low-quartz SiO2(0001) with 9.7 geminal silanols per nm², reaction O-H* + AlMe3 → O-AlMe2* + CH4 (first ligand exchange), 1.44 nm² surface cell by r2SCAN+rVV10 -> difference in zero-point energy between the transition state and the adsorbed state -0.09 eV, zero-point energy correction to the transition-state energy relative to the separated reactants -0.03 eV, ZPE contribution to the adsorption energy of the precursor state before reaction 0.07 eV, change in the reaction energy on including ZPE, for separated reactants going to separated products 0.02 eV